Simulation summary

Crystal; Space group; Functional; Density of states within about 0.2 eV of the Fermi level [states/eV per atom]; Shear modulus (Hill average) [GPa]; Young's modulus (Hill average) [GPa]; Elastic constant C11 [GPa]; Elastic constant C12 [GPa]; Elastic constant C13 [GPa]
Ta2W4Ti; R-3m; PBEsol; 0.980; 84.33; 227.7; 361.0; 196.2; 194.8